Simulation summary

* LiGdW2B6 (Pm, #6): r2SCAN compression modulus 187 GPa
* CsScTeS (Pnma, #62): r2SCAN density 4.43 g/cc, energy above the convex hull of competing phases 58 meV atom⁻¹, E_coh 4.18 eV/atom
* Rb2SnTeO6 (P-31c, #163): r2SCAN+rVV10 G 34 GPa, Young's modulus 90 GPa
* Tl4HgTe2Se (Iba2, #45): r2SCAN+rVV10 calculated min. direct gap 0.43 eV
* Cr3B2O8 (R-3m, #166): PBE calculated bandgap 0.00 eV
* AgI-IV: r2SCAN+rVV10 density 6.27 g/cc, E_coh 2.58 eV/atom [lab value: AgI (phase not stated): density 5.68 g/cm³ (298 K), cohesive energy 108.3 kcal/mol, or 2.348 eV per atom]
* BiAs2Te3I3 (P31m, #157): r2SCAN average volume per atom 36.5 Å3/atom
* vacancy-ordered double perovskite Rb2HfCl6 (Fm-3m, #225): r2SCAN density 3.53 g/cc, energy above the convex hull of competing phases -101 meV atom⁻¹, E_coh 4.03 eV/atom
* Cs2Ga2Te3Se (Imm2): r2SCAN average volume per atom 41.4 Å3/atom
* RbAuCO3 (Pmma, #51): HSE06+D3 net magnetization 0.00 Bohr magnetons per atom
* SrPt2 (P63/mmc, #194): r2SCAN net magnetization 0.00 Bohr magnetons per atom
* Bi2MgSe4 (R-3m, #166): HSE06 calculated bandgap 1.20 eV
* AgSrF4 (I4/mcm): PBE calculated bandgap 0.78 eV
* CdCr2Te4 (R-3m, #166): r2SCAN+rVV10 (remark: the magnetic order is undecided) maximum local magnetic moment 3.32 μ_B, spontaneous magnetization 0.00 T, magnitude of the spin polarization at the Fermi level 0.0 %, energy advantage of parallel spin alignment over the best alternative arrangement -4 meV per magnetic atom
* NbNiBe2 (R-3m, #166): r2SCAN average volume per atom 11.0 Å3/atom
* Na2FeSnS4 (I-4): r2SCAN formation energy per atom -0.88 eV/atom
* SrGaGeH (P3m1, #156): PBE average volume per atom 19.6 Å3/atom
* BeH2F2 (P43212, #96): PBE formation energy per atom -1.93 eV/atom
* Bi2PdO4 (P4mm, #99): r2SCAN+rVV10 formation energy per atom -0.97 eV/atom
* Mn3PdO8 (R-3m, #166): r2SCAN+U+rVV10 formation energy per atom -1.44 eV/atom
* KCdP7 (P321, #150), start: r²SCAN: GW (G0W0 from r2SCAN) calculated bandgap 3.24 eV
* SrFeVO5 (C2/c): r2SCAN+U average volume per atom 13.1 Å3/atom
* LiReO3 (R3c): r2SCAN occupied O p-band center -5.33 eV
* CsNaAg2Te2 (P-3m1): r2SCAN+rVV10 net magnetization 0.00 Bohr magnetons per atom
* RhHg (Pm-3m, #221): r2SCAN formation energy per atom 0.14 eV/atom
* TaB4 (Cmcm, #63): r2SCAN average volume per atom 8.2 Å3/atom
* CrF3 (R-3c), double counting: following, kelvin: 600: PBEsol+DMFT at 600 K spectral weight on magnetic ions normalised to the total at the poorer edge of the DMFT energy gap, assigned 0 if there is no gap or a broad band sets it 88 %, average long-lived magnetic moment of the Cr atoms from DMFT 2.9 μ_B
* Fe2GeO5 (P1, #1): r2SCAN+U net magnetization 0.62 Bohr magnetons per atom
* Fe2O3 (P3m1, #156): r2SCAN+U density 4.78 g/cc, energy above the convex hull of competing phases 79 meV atom⁻¹ [lab value: Fe2O3 (haematite, R-3c): density 5.2 g/cm³]
* HfZrS6 (Pm): r2SCAN+D3 formation energy per atom -1.42 eV/atom
* K2NaSb (Fm-3m, #225): r2SCAN+rVV10 net magnetization 0.00 Bohr magnetons per atom
* FeSb2O6 (P42/mnm, #136): r2SCAN+U (remark: the magnetic order is undecided) maximum local magnetic moment 3.47 μ_B, spontaneous magnetization 0.00 T, magnitude of the spin polarization at the Fermi level 0.0 %, energy advantage of parallel spin alignment over the best alternative arrangement -4 meV per magnetic atom